First-principles data

r2SCAN gives Hf2ZrTiN2 [P2/m] (2 + 2 superlattice) a N(E) within ~0.4 eV of E_F of 0.689 states/eV per atom.

r2SCAN gives NbTiC [P3̄m1] ((2+2) SL) a volume per atom of 13.7 Å³ per atom.

r2SCAN predicts that GaMn₂Co₄Si [P4/mmm] ((1+1) SL) (remark: doubtful: it includes the strain energy of another functional's geometry) has a formation energy from the elements of -0.40 eV per atom.

PBEsol gives GaInSc₄S₂ [P3̄m1] ((2+2) SL) a N(E) within ~0.4 eV of E_F of 0.539 states/eV per atom.

B3LYP gives GeGaBiSe [P3m1] (remark: doubtful: the result may owe much to the strain of another method's geometry) a calculated bandgap of 0.94 eV.

optPBE-vdW gives InSnCu2 [P-6m2] (3 + 3 superlattice) (remark: doubtful: it includes the strain energy of another functional's geometry) a formation energy from the elements of 0.03 eV per atom.

r2SCAN gives Ni₂Co₂Nb₃Ta [I4mm] ((1+1) SL) a formation energy from the elements of -0.04 eV per atom.

PET-MAD-S 1.6 (machine-learned potential) predicts that ZnMgSr₂N [P4/mmm] has a bulk modulus K of 45 GPa.

PBEsol+SOC predicts that GaAlNp [P6/mmm] ((1+1) SL) has a N(E) within ~0.4 eV of E_F of 1.359 states/eV per atom, a maximum site-projected spin moment of 3.042 μB and a maximum absolute local orbital moment of 2.439 μB.

WC gives BiInMnHf₆ [P6̄] (remark: doubtful: it includes the strain energy of another functional's geometry) a formation energy from the elements of -0.21 eV per atom.

PET-OMat-S (machine-learned potential) predicts that GaAu₃Te₂Se₂ [Fmm2] ((1+1) SL) has a formation energy from the elements of -0.15 eV per atom.

MACE-MPA-0 (machine-learned potential) gives CuSrBaO₃ [Pmmm] ((1+1) SL) a volume per atom of 16.3 Å³ per atom.